At the DFT (r2SCAN) level, monoclinic NaLi<sub>2</sub>VSi<sub>4</sub>O<sub>12</sub> (P2<sub>1</sub>) shows a calculated E<sub>gap</sub> of 3.3 eV.

According to DFT (r2SCAN), Sr2Be3Al2O8 (Pmn21) has a calculated E<sub>gap</sub> of 4.8 eV.

At the hybrid DFT (HSE06) level, monoclinic Li<sub>2</sub>ScHfN<sub>3</sub> (P2<sub>1</sub>/m) shows a calculated E<sub>gap</sub> of 2.4 eV.

At the hybrid DFT (HSE06) level, tetragonal Na<sub>4</sub>Ag<sub>2</sub>FeCl<sub>8</sub> (I4/mmm) shows a calculated E<sub>gap</sub> of 3.1 eV.

According to hybrid DFT (HSE06), tetragonal Na<sub>3</sub>O(N<sub>3</sub>) (P4/mbm) has a calculated E<sub>gap</sub> of 3.5 eV.

At the hybrid DFT (HSE06) level, tetragonal ScNbGa (P4/nmm) shows a calculated E<sub>gap</sub> of 0.0 eV.

At the HSE06+D3 level, trigonal BaIn<sub>2</sub>SiSe<sub>2</sub>S<sub>4</sub> (P3<sub>1</sub>) shows a calculated E<sub>gap</sub> of 3.0 eV.

According to DFT (r2SCAN), orthorhombic Na<sub>3</sub>Sr<sub>2</sub>SbO<sub>6</sub> (Fddd) has a calculated E<sub>gap</sub> of 3.3 eV.

At the hybrid DFT (HSE06) level, ilmenite-type MgMnO<sub>3</sub> shows a calculated E<sub>gap</sub> of 4.3 eV.

According to DD-r2SCANH, monoclinic Al<sub>2</sub>VO<sub>4</sub>(PO<sub>4</sub>) (C2) has a calculated E<sub>gap</sub> of 8.0 eV.

At the DD-r2SCANH with spin-orbit coupling level, Li3Ti7Ir7Cu3Ga3Sb4 (R3) shows a calculated E<sub>gap</sub> of 1.1 eV.

At the G0W0 with spin-orbit coupling level, rhombohedral BiInF<sub>6</sub> (R-3) shows a calculated E<sub>gap</sub> of 7.0 eV.

According to G0W0 with spin-orbit coupling, rhombohedral CaCdS<sub>2</sub> (R-3m) has a calculated E<sub>gap</sub> of 3.8 eV.

According to evGW0, orthorhombic NaNbO<sub>3</sub> (P2<sub>1</sub>2<sub>1</sub>2<sub>1</sub>) has a calculated E<sub>gap</sub> of 4.3 eV. In experiments on NaNbO3 (perovskite, Pbcm), the band gap is 3.3 eV.

According to HSE06 with spin-orbit coupling, cubic CaSnTe<sub>2</sub> (Fd-3m) has a calculated E<sub>gap</sub> of 1.9 eV.

At the DFT (r2SCAN) level, K2LiVO4 (C2/m) shows a calculated E<sub>gap</sub> of 4.4 eV.